r²SCAN+rVV10 predicts that monolayer InSe on Sb(01-12) has an unrelaxed work of adhesion of 0.283 J/m^2, a vertical distance between the monolayer and the surface of 3.411 angstrom, a contact work function of 4.241 eV and a sheet-induced vacuum level shift of 0.140 eV.